First-principles data

r2SCAN+SOC run on Ti3NbPd8 [Immm] (remark: doubtful: it includes the strain energy of another functional's geometry) finished: excess enthalpy over a mechanical mixture of I4/mmm NbPd2 and I4/mmm TiPd2 = -8.385 meV per atom